DFT results

When a Ga atom (bonded to 3 N at 1.86 to 1.87 Å; 3.2 Å from the defect's centre; 1.4 Å into the GaN from the interface at the Ga face (0001) of GaN) at an O vacancy with added 2 H (charge +4; 1.7 Å into the amorphous Al2O3 from the interface at the Ga face (0001) of GaN) in a stack of Al2O3/GaN(0001) is calculated with DFT-HSE06 (remark: one small model of the interface; the glass has partly ordered; includes a wider rearrangement of the stack; the passivant doesn't stay bonded at the defect), the net charge on Ga from ground-state IAO population analysis is 0.92 e.

We ran DFT-HSE06 on a Ga atom (bonded to 3 N at 1.90 to 1.91 Å and 1 S at 2.25 Å; bonded to the added S; 1.5 Å into the GaN from the interface at the N face (000-1) of GaN) at an N dangling bond (backed by three Ga) with S in place of the N (charge 0; 0.4 Å into the GaN from the interface at the N face (000-1) of GaN) in a stack of slab of GaN with SiO2-covered polar faces (remark: one small model of the interface) and found that its net charge on Ga from ground-state IAO population analysis is 0.73 e.